compound  symmetry  system  functional  remark  result
La2ScPdO6  C2/m  S on the O site (S_{O}) (4-fold site), 1 out of 18  HSE12  doubtful: the cells may differ in a second way, such as a distortion that only some of them made, so their differences needn't come from the stated change  density of states within about 0.4 eV of the Fermi level 0.083 states/eV per atom
Zr2GaB  R-3m  -  DFT (LDA)  -  density of states within about 0.4 eV of the Fermi level 0.563 states/eV per atom
RbIn4I5  I4/m  (1 0 0) surface plane, 10.9 Å thin film  HISS  -  theoretical smallest direct gap 2.926 eV
Ba2ZnS3  Pnma  neutral S vacancy (site 2 of 3), 48-atom cell, from the pure elements  AM05  doubtful: it includes the strain energy of another functional's geometry  defect formation energy 4.29 eV
MnFe6Al5  Cmmm  (0 1 0) surface plane, 6.0 Å thin film  SCAN+rVV10  -  net moment 1.25 μB per atom
Mg3Cd3SSe5  Cm  Ga on the Cd site (Ga_{Cd}) (site 2 of 3), 1 out of 9  DFT-HSE06  -  theoretical widest gap near the Fermi level 2.237 eV; theoretical gap between filled and empty levels 0.000 eV
Cu5In  Cmmm  (1 0 0) surface plane, 7.6 Å thin film  r2SCAN+SOC  -  work function 4.44 eV
Sr2Cu  I4/mcm  (1 0 1) surface plane, 12.9 Å thin film  PBEsol+D3(BJ)  -  density of states within about 0.2 eV of the Fermi level 0.756 states/eV per atom
TaTeSe3  Ama2  -  MACE-MPA-0 (machine-learned potential)  -  energy of formation -0.47 eV per atom
BeHgS2  Pmn2_1  (1 0 0) surface plane, 5.5 Å thin film  DFT-HSE06  -  ionization potential 6.75 eV
VNi2Al  P4/mmm  Cu on the Ni site (Cu_{Ni}), 1 out of 16  DFT-r2SCAN  -  lattice constant a 2.654 Å; lattice constant c 6.678 Å; mean distance from the doped site to its 12 nearest neighbours 2.578 Å; change in volume per atom 0.497 %
Sc3SeS2  Immm  (0 0 1) surface plane, 22.2 Å thin film  DFT-r2SCAN  -  surface energy 1.29 J/m²
PbSnS2  P2_1/c  -  DFT-r2SCAN  doubtful: it includes the strain energy of another functional's geometry  energy of formation -0.60 eV per atom
Ta2VFe  Fm-3m  (1 1 0) surface plane, 8.7 Å thin film  DFT-PBEsol  -  surface energy 2.88 J/m²
Zr2TaFe  P4mm  (1 1 0) surface plane, 8.8 Å thin film  DFT-r2SCAN  -  density of states within about 0.2 eV of the Fermi level 0.703 states/eV per atom; spin polarisation near the Fermi level -11.42 %; largest spin moment on one atom 2.076 μB
Ta2Se  P4/nmm  Cl on the Se site (Cl_{Se}), 1 out of 8  rev-vdW-DF2  -  density of states within about 0.4 eV of the Fermi level 0.645 states/eV per atom